At the r2SCAN+rVV10 shifted to the HSE06 gap level, RbYIn₂Cl₆ (R3) shows a RI at 589 nm (polarization ⊥ c) of 1.94 and a n (E ∥ c, λ = 589 nm) of 1.92.
According to r2SCAN shifted to the HSE06 gap, CdNpO₄ (Cmmm) has a refractive index along the a axis at 589 nm of 2.28, a real part of the refractive index for E ∥ b at 589 nm of 2.01 and a n (E ∥ c, λ = 589 nm) of 2.36.
According to r2SCAN+rVV10 shifted to the HSE06 gap, C₁₁H₁₁BrN₂O₂ (P2₁) has a refractive index at 589 nm at 41° to the c axis of 1.67, a principal refractive index at 589 nm (47° from a) of 1.80 and a real part of the refractive index for E ∥ b at 589 nm of 1.81.
According to r2SCAN+rVV10 shifted to the HSE06 gap, C₁₀H₉BrN₂O₃ (P1̄) has a refractive index at 589 nm for light polarized at 17° to b of 1.57, a principal refractive index at 589 nm (26° from a) of 1.87 and a refractive index at 589 nm at 26° to the c axis of 2.71.
At the r2SCAN shifted to the HSE06 gap level, NaLi3Th2Se6 (C2/m) shows a refractive index at 589 nm at 4° to the c axis of 2.53, a real part of the refractive index for E ∥ b at 589 nm of 2.67 and a refractive index at 589 nm nearly parallel to a* of 2.67.
According to r2SCAN shifted to the HSE06 gap, Cs₃K₂NpO₆ (C2/m) has a refractive index along the a axis at 589 nm of 1.88, a real part of the refractive index for E ∥ b at 589 nm of 1.88 and a refractive index at 589 nm normal to the ab plane of 1.91.
At the r2SCAN+rVV10 shifted to the HSE06 gap level, K₂LiGeCl₅ (Cmc2₁) shows a refractive index along the a axis at 589 nm of 1.82, a real part of the refractive index for E ∥ b at 589 nm of 1.80 and a n (E ∥ c, λ = 589 nm) of 1.84.
According to r2SCAN+U shifted to the HSE06 gap, ludwigite-type Ni₂FeO₂(BO₃) has a refractive index along the a axis at 589 nm of 2.16, a real part of the refractive index for E ∥ b at 589 nm of 2.06 and a n (E ∥ c, λ = 589 nm) of 2.18.